Calculated properties

BeSe [P63/mmc]; r²SCAN; cell volume per atom: 14.8 Å³/atom
InAl<sub>7</sub>N<sub>5</sub>P<sub>3</sub> [Pm]; MACE-MPA-0 (machine-learned potential); cell volume per atom: 14.5 Å³/atom
SrMgPdGe<sub>2</sub> [I-4m2]; r²SCAN; cell volume per atom: 20.8 Å³/atom
Cu<sub>2</sub>HfP<sub>2</sub> [P-3m1]; BEEF-vdW; cell volume per atom: 15.6 Å³/atom